DFT results

Task: estimate the HSE06 hybrid DFT result for a defect pair of scandium at the zirconium position and an oxygen vacancy in monoclinic zirconium(IV) oxide (charge +2, spin 1/2, on the O site with 3 Zr at a mean 2.09 Å, about C1 symmetry, nucleus: Zr with 7 O at 2.04 to 2.28 Å, 4.66 Å from the atom with the most spin).
Answer: ⁹¹Zr nuclear quadrupole coupling constant (NQCC) -25.2 MHz, η 0.43, local spin population from Voronoi analysis 0.002 electrons and p-orbital spin population in the atom's PAW sphere 0.001 electrons

Task: estimate the PBEsol on HSE06 geometries result for a defect pair of gallium at the hafnium position and tungsten at the hafnium position in ordered Hf$_{0.5}$Zr$_{0.5}$O$_{2}$ (Pc) (polar orthorhombic phase, Hf and Zr in alternate (001) planes, charge -1, spin 1, about C1 symmetry, nucleus: Zr with 7 O at 2.02 to 2.31 Å, 3.41 Å from the atom with the most spin) (remark: not checked against measurements).
Answer: ⁹¹Zr nuclear quadrupole coupling constant (NQCC) -25.9 MHz

Q: What does HSE06 hybrid DFT give for P on Si's site next to a vacancy of Si in ZrSiO4 (I41/amd) (charge 0, spin 1/2, about Cs symmetry, nucleus: Zr with 8 O at 2.11 to 2.26 Å, 2.15 Å from the atom with the most spin)?
A: The ⁹¹Zr nuclear quadrupole coupling constant (NQCC) is -22.6 MHz, the η is 0.24, the local spin population from Voronoi analysis is -0.018 electrons, the integrated s spin density inside the atomic PAW sphere is -0.002 electrons, the p-orbital spin population in the atom's PAW sphere is -0.001 electrons and the N$_{d}$↑ − N$_{d}$↓ in the atom's PAW sphere is -0.015 electrons.